DFT results

1. Cs₂TiP₂ (space group Ibam, #72), vanadium replacing Ti, 1 in 6: LDA (remark: doubtful: it includes the strain energy of another functional's geometry) ΔE_sub 1.16 eV
2. Li₃SrNb₄O₁₂ (space group Im3̄, #204): r2SCAN electronic DOS in a window of about ±0.4 eV centered on the Fermi energy 0.148 states/eV per atom
3. AgCuF6 (space group R-3): PBEsol+U (remark: doubtful: the run may have ended in a false, metastable or unconverged electronic or spin state) maximum site-projected spin moment 0.018 μB
4. K₂As₃ (space group Fmmm, #69): r2SCAN lattice parameter along the a axis 8.759 Å, length of lattice vector b 9.820 Å, lattice parameter c 14.85 Å
5. Pd5SnSe (space group P4/mmm), neutral Se vacancy, 28-atom cell: WC electronic DOS in a window of about ±0.4 eV centered on the Fermi energy 0.461 states/eV per atom
6. Mg₅Pd (space group P4/mmm, #123), neutral Mg antisite on the Pd site, 24-atom cell, Pd-rich: r2SCAN+SOC (remark: doubtful: it includes the strain energy of another functional's geometry) ΔE_f 2.12 eV
7. RbPbAs (space group P63mc), neutral Pb vacancy, 24-atom cell, from the pure elements: PBEsol (remark: doubtful) ΔE_f 2.21 eV
8. CsBC4N4 (space group C2/c): DD-r2SCANH theoretical maximum gap around the Fermi energy 10.82 eV, theoretical E_gap (HOMO-LUMO) 10.82 eV
9. La₃NiSn (space group P6₃/mmc, #194), Cd replacing Sn, 1 in 6: HSE06 ΔE_sub 0.69 eV
10. K₂CaBr₄ (100) (space group C2/m, #12), 6.1 Å film: HSE06 average nearest-neighbor distance ⟨d_NN⟩ 3.006 Å, film thickness measured between the outermost atomic centers 3.776 Å, shortest interatomic distance 2.928 Å
11. Hf₂CuIn (100) (space group I4/mmm, #139), 8.8 Å film: PBEsol workfunction 4.11 eV
12. Nb2WSe2Te4 (space group P3m1), neutral W-on-Te antisite (site 3 of 4), 36-atom cell: TM electronic DOS in a window of about ±0.4 eV centered on the Fermi energy 0.496 states/eV per atom